DFT results

HSE06 gives Sr2AlO3Cl (P4/nmm) a calculated min. direct gap of 6.13 eV. r2SCAN predicts that BiRuO4 (bismuth ruthenium oxide) (P2_1/c) has a formation enthalpy of -1.19 eV atom⁻¹. In the lab, BiAlO3 (perovskite, R3c) shows a density of 8.201 g/cm³ (from unit-cell volume). r2SCAN predicts that BiAlO3 (bismuth aluminum oxide) (Cmc2_1) has a density ρ of 7.78 g/cc and a cohesive energy per atom of 5.09 eV atom⁻¹. HSE06 predicts that CuZn2GaTe4 (copper zinc gallium telluride) (P222_1) has a calculated E_gap of 1.43 eV. r2SCAN gives TaPt3 (P21/m) a formation enthalpy of -0.77 eV atom⁻¹. r2SCAN predicts that ZnMnN2 (P1) has a compression modulus of 165 GPa. r2SCAN predicts that the Ti-Ta-Re-Pd compound Ti3Ta2Re4Pd (P4/mmm) has a formation enthalpy of -0.51 eV atom⁻¹. r2SCAN gives Ti2RuO6 (titanium ruthenium oxide) (Cmmm) a density ρ of 5.15 g/cc, a signed distance to the hull of all other phases (positive above) of 33 meV/atom, a cohesive energy per atom of 6.22 eV atom⁻¹ and a D(EF) of 0.22 per eV per atom.